Computed values

DFT (r2SCAN) predicts that zirconium indium nitride (Zr2InN) [No. 194] (+1.5% biaxial strain in the (0001) plane) has a lowest zone-centre optic mode frequency (negative when imaginary) of 66.22 cm^-1.
DFT-PBEsol predicts that GeMoN4Na2 [No. 82] (-1.6% uniaxial strain along [001]) has a lowest zone-centre optic mode frequency (negative when imaginary) of 123.8 cm^-1, a mean high-frequency relative permittivity of 5.671, a long-wavelength index of refraction (isotropic average) of 2.381 and a double refraction (ne − no) of 0.003.
DFT-PBEsol gives Ge2Ni3PtSi2 [No. 38] a lowest zone-centre optic mode frequency (negative when imaginary) of 89.81 cm^-1, an e-ph coupling constant of 0.293 and an electronic MFP λe (T = 300 K) of 10.34 nm.
DFT-PBEsol gives scandium indium aluminum nitride (Sc2InAlN4) [No. 8] a lowest zone-centre optic mode frequency (negative when imaginary) of 149.1 cm^-1.